full-Heusler AlCo2Mn, (110)-oriented surface, thickness t = 6.0 Å
functional: DFT-r2SCAN
density of states within about 0.2 eV of the Fermi level: 0.536 states/eV per atom
spin polarisation near the Fermi level: -16.71 %
largest spin moment on one atom: 3.486 μB

Y4PtZn2Al in R-3m
functional: DFT-r2SCAN
density of states within about 0.2 eV of the Fermi level: 0.489 states/eV per atom

Zn2Ba3Ge4 in C2/m, monoclinic
functional: vdW-DF3-opt2
density of states within about 0.2 eV of the Fermi level: 0.303 states/eV per atom

InNi2Sc2, (100) surface slab, slab thickness of about 7 Å, surface indexed in the ordered cell
functional: vdW-DF2
density of states within about 0.2 eV of the Fermi level: 0.855 states/eV per atom

SnCoHf2 in P21/m, monoclinic, (100)-oriented surface, thickness t = 5.4 Å
functional: r2SCAN+rVV10
density of states within about 0.2 eV of the Fermi level: 0.719 states/eV per atom

Sn2Pd2La in C2/m, monoclinic, (010)-oriented surface, thickness t = 10.2 Å
functional: vdW-DF-C09
density of states within about 0.2 eV of the Fermi level: 0.623 states/eV per atom

RuWNbTa in F-43m, cubic
functional: DFT-HSE06
remark: doubtful
density of states within about 0.2 eV of the Fermi level: 0.225 states/eV per atom

ZnCaBa in I4mm, tetragonal, (110)-oriented surface, thickness t = 13.6 Å
functional: DFT-PBEsol
density of states within about 0.2 eV of the Fermi level: 0.982 states/eV per atom

Ag2IrY3 in P-3m1, trigonal, (10-10)-oriented surface, thickness t = 4.3 Å
functional: DFT-r2SCAN
density of states within about 0.2 eV of the Fermi level: 0.876 states/eV per atom

Mo2As3 in P21/m, monoclinic
functional: DFT (LDA)
density of states within about 0.2 eV of the Fermi level: 0.477 states/eV per atom

BiTiHf in Pnma, orthorhombic, (100)-oriented surface, thickness t = 10.9 Å
functional: DFT-HSE06
density of states within about 0.2 eV of the Fermi level: 0.540 states/eV per atom

ZnTi6As2 in P-62m, hexagonal, (10-10)-oriented surface, thickness t = 5.9 Å
functional: SCAN+rVV10
density of states within about 0.2 eV of the Fermi level: 1.861 states/eV per atom

SrNiCu2Ga4 in R-3m, (10-10) surface, 4.7 Å film
functional: DFT-r2SCAN
remark: doubtful
density of states within about 0.2 eV of the Fermi level: 0.368 states/eV per atom

MoZr2HfC4 in R3m, rhombohedral, (11-20)-oriented surface, thickness t = 6.5 Å
functional: N12
density of states within about 0.2 eV of the Fermi level: 0.392 states/eV per atom

Zr4VCN4 in I4mm
functional: DFT-HSE06
density of states within about 0.2 eV of the Fermi level: 0.215 states/eV per atom
spin polarisation near the Fermi level: 9.41 %
largest spin moment on one atom: 2.052 μB

BaMg2Au in Cmcm, (001) surface, 4.2 Å film
functional: DFT-HSE06
density of states within about 0.2 eV of the Fermi level: 0.774 states/eV per atom

Fe2Co2PtNi in P-3m1, (10-10) surface, 7.0 Å film
functional: DFT-HSE06
remark: doubtful: the cells may differ in a second way, such as a distortion that only some of them made, so their differences needn't come from the stated change
density of states within about 0.2 eV of the Fermi level: 0.368 states/eV per atom
spin polarisation near the Fermi level: -23.38 %
largest spin moment on one atom: 3.406 μB

Al4Mg2Sr3 in C2/m, monoclinic
functional: DFT-r2SCAN
density of states within about 0.2 eV of the Fermi level: 0.514 states/eV per atom

InIr2Zr in I4/mmm, tetragonal, (100)-oriented surface, thickness t = 6.4 Å
functional: DFT (LDA)
density of states within about 0.2 eV of the Fermi level: 0.851 states/eV per atom

Ni4Ta3 in I4/mmm, tetragonal, (100)-oriented surface, thickness t = 6.3 Å
functional: SOGGA
density of states within about 0.2 eV of the Fermi level: 1.043 states/eV per atom

Mg3Y3AuCu2 in P-62m
functional: r2SCAN+SOC
density of states within about 0.2 eV of the Fermi level: 0.849 states/eV per atom

Sn3AsTe2, (110) surface slab, approximately 12 Å thick, indexed in the ordered unit cell, with Ti on the outermost Sn sites
functional: DFT-r2SCAN
remark: doubtful
density of states within about 0.2 eV of the Fermi level: 0.316 states/eV per atom

Pt4Rh4Mo in I4/mmm, tetragonal, (100)-oriented surface, thickness t = 8.2 Å
functional: DFT-PBEsol
density of states within about 0.2 eV of the Fermi level: 1.562 states/eV per atom

BaPd2SnSb in P21/m, (010) surface, 9.3 Å film
functional: BEEF-vdW
remark: doubtful
density of states within about 0.2 eV of the Fermi level: 0.687 states/eV per atom